Calculated properties

r²SCAN molecular dynamics run on non-crystalline SiO2 with F, in reconstructed form, one impact of a neutral 35 eV Ar atom, incident along the normal, aimed at a point 0.1 Å from the highest atom, which is F, on a line that passes 0.10 Å from F 0.8 Å above the top and 1.02 Å from Si 0.4 Å below the top, slab at 0 K, depths below the host's highest atom, negative above it (remark: one trajectory, not a mean; a learned potential made the glass) finished: distance between the projectile and the closest atom at time 55.7 fs = 3.07 Å, distance between the projectile and the closest atom at time 81.7 fs = 3.05 Å, distance between the projectile and the closest atom at time 230.4 fs = 2.88 Å, distance between the projectile and the closest atom at time 402.4 fs = 2.77 Å, distance between the projectile and the closest atom at time 588.4 fs = 3.25 Å, distance between the projectile and the closest atom at time 831.4 fs = 3.36 Å